Computed values

compound & space group & system & theory & result \\
\hline
C$_4$Cl$_4$S$_3$ & P$\bar{1}$ & (001) plane strained biaxially by -1.5% & HSE06+D3 & maximum first-shell bond length around chlorine 2.033 Å; lattice strain perpendicular to the (001) planes 0.749 % \\
C$_{18}$H$_4$Cl$_4$N$_4$S$_4$ & P$\bar{1}$ & under 1 GPa & HSE06+D3 & maximum first-shell bond length around chlorine 1.705 Å; volume strain ε$_V$ -7.102 % \\
Cl & Pbca & under 2 GPa & HSE06+D3 & maximum first-shell bond length around chlorine 1.967 Å; volume strain ε$_V$ -21.58 % \\
CH$_2$ClI & Pna2$_1$ & (001) plane strained biaxially by -1% & r²SCAN+D3(BJ) & maximum first-shell bond length around chlorine 1.770 Å \\